First-principles data

NH2- and NH-covered beta-phase Si3N4(0001) (6.0 and 6.0 per nm², respectively), N atom (in C2H10HfN3; bonded to 2 C and Hf; accepting an H bond from N) of the adsorbed product of the step N-Hf(NH2)(NMe2)2* + NH3 → N-Hf(NH2)2(NMe2)* + HNMe2 (earlier: Hf(NMe2)4 binds at N-H and loses NMe2 as HNMe2, then NH3 replaces the grafted group's NMe2 with NH2, releasing HNMe2), coverage 0.67 per nm² by r2SCAN on r2SCAN+rVV10 geometries (remark: the product may have lower forms) => Bader charge of N (ground state) -1.30 e, Bader charge of N (with the core hole, counting its charge) -1.20 e, adsorbate's gain of Bader electrons with the core hole (which overstates the charge transfer) 0.16